DFT results

OH on PF₃/Ir(111) at a precoverage of 2.9 PF₃/nm², periodic surface cell of 1.03 square nanometres by rev-vdW-DF2 -> net Bader charge on the adsorbate -0.39 e, work function change on adsorption -0.09 eV, highest harmonic wavenumber of the adsorbate 3550 cm-1
amorphous SiO2 with 4.1 OH per nm², band of the bend of OH bonded to Si (mixed with the Si-O stretch of OH bonded to Si; the lower in wavenumber of 2 such; 2 modes per cell) at the reacting site after the step O-H* + (O)2Hf(C5H5)(NMe2)* → (O)3Hf(C5H5)* + HNMe2 (earlier: HfCp(NMe2)3 binds at O-H and loses NMe2 as HNMe2, then the grafted group loses NMe2 as HNMe2 to another O-H), 1.5 nm² cell by r2SCAN+rVV10 (remark: such values missed their lab check in r2SCAN+rVV10; one small patch, and a learned potential made the glass; the product may have lower forms) -> harmonic wavenumber of the band's lowest mode 876 cm-1, harmonic wavenumber of the band's highest mode 886 cm-1
perovskite BaZrO3 with 4 Hf for Zr in 8 formula units, one quasi-random cell, stress-free, space group P2/m, pseudocubic axes a ≤ b ≤ c, single domain at 0 K and fixed strain by LDA (remark: not checked against measurements; its symmetry isn't settled) -> permittivity between fields of ±1 MV/cm (along a) 44.5, polarization induced by 1 MV/cm (along a) 3.85 μC/cm², energy density stored at 1 MV/cm (along a) 1.93 J/cm³
wurtzite aluminium nitride [P6₃mc], (B_Al + Va_Al) complex, charge -3, C1 symmetry, local vibrational mode: the only one, mainly a stretch of N-B by r2SCAN (remark: the structure may be metastable in r2SCAN) -> isotope shift of the harmonic wavenumber (¹⁰B in place of ¹¹B at the defect's B) 20.3 cm-1, isotope shift of the harmonic wavenumber (¹⁵N in place of ¹⁴N at an N 1.50 Å from the defect's B) -13.3 cm-1
hydroxylated wurtzite-structure ZnO(10-10) slab with 3.0 on-top OH, 3.0 bridging OH and 3.0 H₂O per nm², reaction O-H* + SiH(NMe2)3 → O-SiH(NMe2)2* + HNMe2 (first ligand exchange), 1.34 nm² simulation cell by rev-vdW-DF2//r2SCAN+rVV10 (remark: r2SCAN+rVV10 missed its lab check on barriers; a higher saddle may lie on the way; a lower path may exist; the path ends above the lowest product, and the step's own rise may be far lower) -> overall barrier (largest rise from any state to a later one, desorption included) 0.61 eV
cubic SrTiO3 (Pm-3m) with Cl on 4.17% of the O sites (2.1×10²¹ cm⁻³), periodic array of neutral dopants, at the undoped r2SCAN lattice, no spin-orbit coupling by LAK on r2SCAN geometries (remark: not checked against measurements; forms that distort the whole host were lower) -> Fermi level above the conduction band edge (undoped host with as many electrons in jellium) 0.221 eV
a-GaZnO (Ga:Zn = 1:2), Ga atom (bonded to 4 O at 1.83 to 2.05 Å), pristine structure from quench run 7 by LAK on r2SCAN geometries (remark: such values missed their lab check; a learned potential made the glass) -> quadrupole coupling C_Q of ⁷¹Ga 27.4 MHz
first intermediate in the aqueous cleavage of the Si-O bond of Si(OH)3-OH by water, 6 further explicit waters, in pure water, associative path; at this point: adduct by ωB97M-V/SMD//B3LYP-D4 -> Si-O Wiberg bond order (bond to the leaving group) 0.57, intrinsic atomic orbital charge on the central Si 1.87 e, intrinsic atomic orbital charge on the leaving O -0.92 e